| Compound | Space group | System | Method | Remark | Result |
|---|---|---|---|---|---|
| copper dialuminide (CuAl₂) | I4/mcm, no. 140 | one C atom captured by the Cu monovacancy, vacancy creation plus C insertion beside 5 Al, CH₄ dissociating to supply C and give off H₂, removed Cu at the pure element's chemical potential | r2SCAN meta-GGA | not checked against measurements | dissolution energy neglecting zero-point vibrations 3.22 eV; E_sol (with ZPE) 2.65 eV |
| InGaZnO₄ in the amorphous state | - | In atom (neighbours O at 2.11, 2.11, 2.13, 2.14 and 2.14 Å; nearest metal Ga at 2.98 Å; 2.37 Å from the defect) at an O vacancy (charge +1; the missing O was bonded to 3 In and 1 Zn; nearest metals In at 2.1 Å, In at 2.3 Å, In at 2.4 Å, Zn at 2.4 Å and Zn at 3.0 Å) | HSE06 on r2SCAN geometries | not checked against measurements; a learned potential made the glass; it may ionize in a larger cell; this method's Ga and In couplings were 30 to 70% too small in two measured radicals; the isotropic part lacks core polarization; this form is never the stable one in HSE06 | ¹¹⁵In isotropic hyperfine coupling constant 287 MHz; ¹¹⁵In A-tensor principal value (smallest by absolute value) 275 MHz; middle eigenvalue of the In-115 hyperfine matrix (ordered by magnitude) 276 MHz; ¹¹⁵In hyperfine coupling tensor principal component (largest in magnitude) 310 MHz |
| gaseous NbI⁺ | - | quartet, cation of: niobium monoiodide | ωB97X-D3(BJ) | - | Nb Hirshfeld charge 0.88 e; I Hirshfeld charge 0.12 e; net Hirshfeld spin population at the Nb site 3.00; net Hirshfeld spin population at the I site -0.01 |
| gaseous SeH(SH) | - | name: hydrido(sulfanyl)selenium | binary-encounter-Bethe (BEB) theory on Hartree-Fock orbitals with an ωB97M-V threshold | not checked against measurements | electron-impact ionisation rate coefficient for Maxwellian electrons at kT = 2 eV 3.8e-16 m³/s; electron-impact ionisation rate coefficient for Maxwellian electrons at kT = 3 eV 2.8e-15 m³/s; electron-impact ionisation rate coefficient for Maxwellian electrons at kT = 5 eV 1.6e-14 m³/s; electron-impact ionisation rate coefficient for Maxwellian electrons at kT = 10 eV 7.2e-14 m³/s |
| gaseous SnMe | - | name: methyltin | binary-encounter-Bethe (BEB) theory on Hartree-Fock orbitals with an ωB97M-V threshold | not checked against measurements | total EI cross section (8 eV) 0.424 Å²; total EI cross section (10 eV) 1.28 Å²; total EI cross section (12 eV) 2.22 Å²; total EI cross section (15 eV) 3.33 Å²; total EI cross section (20 eV) 5.27 Å²; total EI cross section (30 eV) 7.32 Å² |
| elemental silicon (Si) | Fd-3m, no. 227 | helium interstitial at a coherent twin boundary (CTB) lying on (111), in the q = 0 charge state | r2SCAN (VASP) | - | Bader charge of He at the lowest-energy site in the fault -0.1 e; d_min(He–Si) at the minimum-energy site in the fault 2.555 angstrom; Bader charge on He in the bulk-like region far from the fault -0.1 e; shortest He–Si bond length far from the fault 2.402 angstrom; relaxation volume at a bulk-like site far from the fault plane 4.2 Å³ |
| polar orthorhombic (Pca21) ZrO2 with Mn on 3.12% of the cation sites and compensating vacancies on 1.56% of the O sites | - | stress-free, one quasi-random Zr31MnO63 cell, uniform polarization reversal through the tetragonal structure | DFT-LDA | not checked against measurements | ferroelectric switching barrier 28.3 meV per formula unit; energy difference between the reversed and initial states at fixed dopant positions 8.4 meV per formula unit; spontaneous polarisation along c, taken as half the switched charge 51.9 μC cm⁻² |
| amorphous HfO₂ (6.7 OH/nm²) | - | etch step *Hf + *OH + HI(g) → *Hf-I + H2O(g) (HI turning OH into H2O), surface unit cell of 1.19 nm² | r2SCAN+rVV10 | one patch of a glass that a learned potential made | ZPE correction to the reaction energy (separated reactants → separated products) 0.07 eV |